* Ti2Ge in P4/nmm, no. 129: r2SCAN+SOC E_form -0.6 eV atom⁻¹
* Sn4SiGe5 in R3m: r2SCAN meta-GGA E_form 0.1 eV atom⁻¹